Compound & Space group & Case & Functional & Remark & Result \\
\hline
4H-SiC & P63mc & Cr on Si's site, 4H polytype, charge +1, spin 1/2, on the hexagonal site of Si, about C1 symmetry, nucleus: C with 1 Cr at 1.89 Å and 3 Si at 1.91 Å, 1.89 Å from the atom with the most spin & r2SCAN on HSE06 geometries & in a test radical the isotropic part was over 25% off the all-electron value & ¹³C isotropic hyperfine parameter a_iso -23.4 MHz; anisotropic ¹³C HFC A_aniso (A∥ = A_iso + 2A_aniso) 3.15 MHz \\
C & Fd-3m & B on C's site next to a vacancy of C, charge -1, spin 1, about C3v symmetry, nucleus: C with 4 C at 1.50 to 1.55 Å, 1.5 Å from the atom with the most spin, mean of 6 alike & DD-PBE0 on HSE06 geometries & - & ¹³C isotropic hyperfine parameter a_iso -6.32 MHz; anisotropic ¹³C HFC A_aniso (A∥ = A_iso + 2A_aniso) 1.08 MHz; Voronoi atomic spin population ρ 0.004 electrons \\